Simulation summary

formula, case, functional, remark, result
(110) CaTiO₃/CaHfO₃ perovskite SL, "m = 1, n = 1 alternating cation planes, zero-stress cell, space group P21/c, pseudocubic axes with a ≤ b, one domain, 0 K, fixed strain", r²SCAN+rVV10 with PBEsol's Born charges and ε∞, this method missed its lab check; r2SCAN+rVV10 overestimates undoped CaTiO3's permittivity, mean static permittivity 31.4; static permittivity normal to the layers 33.3; static permittivity along a 33.6; static permittivity along b 34.9; static permittivity along c 25.7
perovskite BaZrO3 with 1 Bi for Ba and 1 K for Ba in 8 formula units, "lowest arrangement found, stress-free, space group Pm, pseudocubic axes a ≤ b ≤ c, single domain at 0 K and fixed strain", r²SCAN+rVV10 with PBEsol's Born charges and ε∞, "this method missed its lab check; the cell is polar, so this may be a frozen ferroelectric's response", mean static permittivity 40.0; static permittivity along a 41.3; static permittivity along b 39.9; static permittivity along c 38.7
monoclinic (P21/c) Hf0.5Zr0.5O2 with uncompensated vacancies on 3.12% of the O sites, "clamped to the polar phase's (001) plane at -2% biaxial strain, in its own lowest orientation, one quasi-random Hf16Zr16O62 cell", r²SCAN+rVV10, not checked against measurements, "mean static permittivity (at fixed strain) 17.9; static permittivity normal to the film (at fixed strain, with its long axis along the film's normal and its twofold axis in the film's plane) 15.4; mean optical permittivity 5.17; lowest principal static permittivity (at fixed strain) 15.2; middle principal static permittivity (at fixed strain) 18.6; highest principal static permittivity (at fixed strain) 20.1"
monoclinic (P21/c) ZrO2 with Al on 3.12% of the cation sites and Cl on 1.56% of the anion sites, "stress-free, one quasi-random Zr31AlO63Cl cell", GGA-PBEsol, -, mean static permittivity (at fixed strain) 20.4; lowest principal static permittivity (at fixed strain) 17.0; middle principal static permittivity (at fixed strain) 21.3; highest principal static permittivity (at fixed strain) 23.0